PBEsol predicts that B2LaRu3 in P6/mmm, No. 191 has a ΔHf of -0.4 eV/atom.
PBEsol predicts that CrMo2Os6Si3 in Immm, No. 71 has a N(E) within ~0.4 eV of EF of 0.880 states/eV per atom, an isotropic shear modulus μ (Hill approximation) of 76.07 GPa, a Hill Young's modulus EH of 211.1 GPa, a VRH Poisson's ratio of 0.387, a longitudinal sound speed in the polycrystalline material of 5.249 km s⁻¹ and an isotropic aggregate VS of 2.250 km s⁻¹.
HSE06 predicts that Au8Ni in I4/mmm, No. 139 has a calculated energy band gap of 0.0 eV.
HSE06 gives HfO4Sr2 in Pbam, No. 55 (+1.5% biaxial strain in the (001) plane) a calculated energy band gap of 5.0 eV.
B1WC gives BiO4P in Cmcm, No. 63 a calculated minimum direct band gap of 5.418 eV.
HSE06 predicts that Cu2GeSe3 in P31m, No. 157 has a N(E) within ~0.4 eV of EF of 0.273 states/eV per atom.
r²SCAN gives Y3Au2Ga in P4/mmm (+1.5% uniaxial strain along [100], other dimensions held) a lowest optical-branch frequency at the BZ center (negative for an imaginary mode) of 43.08 cm-1.
r²SCAN predicts that BaN8OSi6 in Imm2, No. 44 (at 3 GPa) has a calculated energy band gap of 4.8 eV.
PBEsol predicts that Ba2CaO4Zn in Cmmm, No. 65 has an average high-frequency dielectric constant of 4.728 and a static refractive index n(0) averaged over directions of 2.174.
HSE06 predicts that La2HfZrGe2 in C2/m has a N(E) within ~0.4 eV of EF of 1.003 states/eV per atom and a mixing energy relative to LaZrGe and LaHfGe in the I4/mmm structure of -0.706 meV per atom.
N12 predicts that Cd4Mg2SSe4Te in C2/m, No. 12 (-1.5% biaxial strain in the (001) plane) has an E(ε) − E(0) of 3.862 meV per atom and an average in-plane stress (σxx + σyy)/2 (tensile > 0) of -1.699 GPa.
HSE06 gives Ag2CdTe4V in I-42m, No. 121 (-1.5% uniaxial strain along [001]) a N(E) within ~0.2 eV of EF of 0.285 states/eV per atom, a spin polarization P close to the Fermi level of 66.51 %, a largest atomic spin magnetic moment of 1.999 μB, an E(ε) − E(0) of 0.410 meV per atom and a uniaxial tensile stress (negative in compression) of -0.272 GPa.
r2SCAN+D3(BJ) gives SrAgSi3 in I4mm (+1.2% biaxial strain in the (110) plane) a N(E) within ~0.2 eV of EF of 0.212 states/eV per atom, an E(ε) − E(0) of 2.141 meV per atom and an average in-plane stress (σxx + σyy)/2 (tensile > 0) of 1.470 GPa.
In the lab, unstrained As2Mo (C2/m) shows a band gap of 0 eV (a metal, no gap). LDA gives As2Mo in C2/m, No. 12 (-1.6% biaxial strain in the (001) plane) a calculated energy band gap of 0.0 eV.
r²SCAN predicts that O9Sr3W2 in R-3m, No. 166 has a V/N of 13 Å³ per atom.
LDA gives CrRh in P4/mmm (remark: without LO-TO splitting) a top zone-centre optical mode of 202 cm-1.
PBEsol predicts that PdRuTi4 in P4/mmm, No. 123 has a N(E) within ~0.2 eV of EF of 0.681 states/eV per atom, an isotropic shear modulus μ (Hill approximation) of 80.91 GPa, a Hill Young's modulus EH of 209.0 GPa, a C11 of 289.0 GPa, a C12 of 106.5 GPa and a C13 of 124.1 GPa.
Experiment gives GaN (P63mc) a thermal conductivity of 200 W/(m K) (300 K) and a thermal conductivity of 2 W/(cm K) (single crystal, 1e+18 carriers per cm³, in the basal plane, 298 K, n-type, laser flash). Experiment gives GaN (wurtzite, P63mc) a thermal conductivity of 225 W/(m K) (along c, low defect density, natural isotopes). PBEsol predicts that GaN in P42/mnm, No. 136 has a lowest optical-branch frequency at the BZ center (negative for an imaginary mode) of 76.78 cm-1, an isotropic average of the lattice thermal conductivity tensor at room temperature of 138.7 W/m·K, an in-plane (⊥ c) lattice thermal conductivity at room temperature of 125.1 W/m·K, a κL along the c axis at room temperature of 165.7 W/m·K and a mean κ_lat of the monoisotopic crystal at room temperature of 149.3 W/m·K.
HSE06 predicts that BrCl3CsInRb2 in Pm, No. 6 has a V/N of 39 Å³ per atom.
r²SCAN predicts that Ga2SbBi in I-42d (on the lattice of Al2SbBi) (remark: without LO-TO splitting) has a top zone-centre optical mode of 208 cm-1.
HSE06 predicts that Cu2S2SeZr in Cm, No. 8 has a calculated energy band gap of 1.4 eV.
r²SCAN predicts that AlGaIn2Se6 in P1, No. 1 has a static εr of 10.
HSE06 predicts that SiTi5 in Cmmm, No. 65 has a calculated energy band gap of 0.0 eV.
MACE-MPA-0 (machine-learned potential) gives AlB2Mn2 MAB phase in Cmmm, No. 65 (+1% biaxial strain in the (001) plane) (remark: without LO-TO splitting) a top zone-centre optical mode of 774 cm-1.